{"compound": "Zr3MnO", "space_group": "Pm-3m", "method": "AM05", "softest optical mode frequency at q = 0 (negative if unstable) [1/cm]": 133.6}
{"compound": "CsRbLi4I6", "space_group": "C2/m", "method": "PBEsol", "softest optical mode frequency at q = 0 (negative if unstable) [1/cm]": 22.45, "average electronic part of the relative permittivity": 3.517, "long-wavelength refractive index n∞ averaged over polarisation directions": 1.875}
{"compound": "Mo5Ta", "space_group": "Cmmm", "method": "HSE06", "softest optical mode frequency at q = 0 (negative if unstable) [1/cm]": 163.6}
{"compound": "ordered CaMnSn0.75Ge0.25", "space_group": "I4mm", "method": "PBEsol", "remark": "not the ground state", "softest optical mode frequency at q = 0 (negative if unstable) [1/cm]": 51.91}
{"compound": "Pd5Zn", "space_group": "Cmmm", "method": "PBEsol", "softest optical mode frequency at q = 0 (negative if unstable) [1/cm]": 124.4}
{"compound": "TlTeS", "space_group": "P1", "system": "+1.5% biaxial strain in the (001) plane", "method": "PBEsol", "softest optical mode frequency at q = 0 (negative if unstable) [1/cm]": 34.03}
{"compound": "Pd3Pt4Si", "space_group": "I4/mmm", "system": "+3.38% shear strain between [110] and [001]", "method": "HSE06", "softest optical mode frequency at q = 0 (negative if unstable) [1/cm]": 59.20}
{"compound": "cubic S2Ti", "method": "HSE06", "softest optical mode frequency at q = 0 (negative if unstable) [1/cm]": -95.09}
{"compound": "ordered Mg0.2Cd0.4Zn0.4O", "space_group": "R3m", "system": "+2% biaxial strain in the (10-10) plane", "method": "SevenNet-0+D3(BJ) (machine-learned potential)", "softest optical mode frequency at q = 0 (negative if unstable) [1/cm]": 35.92}
{"compound": "CsCuI2", "space_group": "P4/nmm", "method": "HSE06", "softest optical mode frequency at q = 0 (negative if unstable) [1/cm]": -52.08}
{"compound": "O2SbY2", "space_group": "I4/mmm", "method": "HSE06", "softest optical mode frequency at q = 0 (negative if unstable) [1/cm]": 67.13}
{"compound": "metacinnabar (HgS)", "system": "+0.5% uniaxial strain along [001]", "method": "PBEsol", "softest optical mode frequency at q = 0 (negative if unstable) [1/cm]": 174.9}